* hexagonal YFe2 [P63/mmc], biaxially strained by +0.75% in the (0001) plane: SevenNet-l3i5 (machine-learned potential) strain energy per atom 0.756 meV per atom, mean in-plane stress (negative in compression) 0.988 GPa